Simulation summary

Compound	Symmetry	System	Theory	Calculated minimum direct band gap [eV]	lab value
orthorhombic Ca-Pb compound Ca2Pb (100) surface	Pnma, No. 62	11.0 Å film	vdW-DF2	0.413	bulk Ca2Pb (PbCl2 type, Pnma): band gap 0.46 eV